* K3SeS2 (Immm): HSE06 hybrid DFT computed bandgap energy 2.35 eV
* ordered Hf$_{0.8}$Zr$_{0.2}$O$_2$ (R$\bar{3}$m, No. 166): r2SCAN meta-GGA computed bandgap energy 4.08 eV
* Ti$_2$Nb$_2$AlC$_3$ MAX phase: r2SCAN meta-GGA computed bandgap energy 0.00 eV
* LiAg$_3$TiTe$_4$ (P$\bar{4}$3m, No. 215): r²SCAN+rVV10 computed bandgap energy 1.15 eV
* ordered In$_{0.5}$Al$_{0.5}$Sb (P$\bar{4}$m2, No. 115): HSE06 hybrid DFT computed bandgap energy 1.26 eV
* LiSr3LaFeO8 (Amm2): r²SCAN+U computed bandgap energy 0.00 eV
* beryllium difluoride (Immm, No. 71): HSE06 hybrid DFT computed bandgap energy 9.87 eV
* YHfNbO$_6$ (Pc, No. 7), start: r²SCAN: GW (G0W0 from r²SCAN) computed bandgap energy 5.43 eV